Formula; Symmetry; System; Functional; Remark; Surface energy [J/m²]
HfZrCN; R3m; (11-20) surface, 6.5 Å film; GGA-PBE; -; 3.03
Al2GaAs3; I-4m2; (100) surface, d_slab = 6.0 Å; PBE+D3(BJ); doubtful: it includes the strain energy of another functional's geometry; 0.99
GaIn2As3; P3m1; (11-20) surface, d_slab = 6.3 Å; PBE+D3; doubtful: it includes the strain energy of another functional's geometry; 0.67
SnNiAg2; Pmn2_1; (100) surface, d_slab = 4.6 Å; GGA-PBEsol; -; 0.92
ordered ZnS0.75Se0.25; Cm; (010) surface, d_slab = 9.8 Å; DFT-LDA; doubtful: it includes the strain energy of another functional's geometry; 0.66
CoAuAl3; P3m1; (11-20) surface, 6.1 Å film; GGA-PBE; doubtful: it includes the strain energy of another functional's geometry; 1.52
AlZn2Mn3; P4/mmm; (110) surface, d_slab = 7.8 Å; MACE-MPA-0 (machine-learned potential); -; 1.62
VTaC2; P4/mmm; (110) surface, d_slab = 8.7 Å; GGA-PBEsol; doubtful: it includes the strain energy of another functional's geometry; 1.73
Al3Ru2; I4/mmm; (001) surface, d_slab = 21.4 Å; DFT-LDA; doubtful: it includes the strain energy of another functional's geometry; 1.49
trigonal Te; P3_121; (0001) surface, d_slab = 6.0 Å; GGA-PBE; -; 0.19
BiGaNi2; Pmn2_1; (100) surface, d_slab = 6.1 Å; DFT-LDA; doubtful: it includes the strain energy of another functional's geometry; 1.31
Co2Ge; Pnma; (010) surface, 5.7 Å film; GGA-PBEsol; -; 2.13